Computed values

Task: estimate the HSE06 result for tetragonal CdY₃Al₂ [P4/mmm].
Answer: computed energy band gap 0.00 eV

Q: What does PBEsol give for trigonal ordered PdPtSi₀.₅Ge₀.₅ [P3m1] (2 + 2 superlattice)?
A: The formation enthalpy is -0.60 eV per atom.

Task: estimate the HSE06 result for cubic NaCaSb [F4̄3m].
Answer: effective mass of electrons 0.49 mₑ

Q: What does PET-OMat-S (machine-learned potential) give for Cs2Cd2SbBi [P4mm]?
A: The formation enthalpy is -0.37 eV per atom.

Task: estimate the RPA@r2SCAN result for delafossite CuCoO2 [R-3m].
Answer: formation enthalpy -1.04 eV per atom

Q: What does PBEsol give for rhombohedral V₂Ru₃Ir₃ [R3̄m] (1 + 1 superlattice)?
A: The computed energy band gap is 0.00 eV.

Task: estimate the r2SCAN result for HfPd2Cu [P4/mmm].
Answer: calculated density 12.29 g cm⁻³, mean NN distance 2.777 Å, unit-cell edge length a 3.988 Å, lattice parameter c 3.866 Å and average distance from Pd to its 12 nearest neighbors 2.791 Å

Q: What does TASK give for Cu2Ni2InSb [P-4m2] (2 + 2 superlattice)?
A: The computed energy band gap is 0.00 eV.